r²SCAN run on RhSi (rhodium silicide) in Pnma, argon interstitial migration, equilibrium configuration Ar replacing Si (host Si ejected), highest transition state on the [010] path, 2 Rh and 3 Si nearest neighbours, Si sublattice displaced off ideal sites finished: shortest argon-rhodium distance = 2.19 angstrom, shortest argon-silicon distance = 2.53 angstrom, d(Ar–V_Si) with the vacancy at the nearest ideal Si site = 1.18 angstrom, argon hopping distance = 2.80 angstrom